| compound | symmetry | case | theory | remark | result |
|---|---|---|---|---|---|
| cubic elemental rhodium (Rh) | Fm-3m | randomly distributed Ta_Rh substitutional defects, 2.9 defects per 100 lattice sites | PBEsol | - | root-mean-square displacement of the atoms from their lattice sites 0.02 Å; largest principal strain against the perfect crystal at equal volume (in any cell, uncertain by up to 2 points) 0.1 % |
| dissociation of adsorbed Al(N(CH<sub>3</sub>)<sub>2</sub>)(cyclopentadienyl) into adsorbed Al(N(CH<sub>3</sub>)<sub>2</sub>) and adsorbed cyclopentadienyl on the Al-terminated (10-11) surface of Ni<sub>2</sub>Al<sub>3</sub> | - | - | r2SCAN+rVV10//rev-vdW-DF2 | the same calculation in rev-vdW-DF2 missed its lab check | activation barrier from the adsorbed reactant 0.70 eV |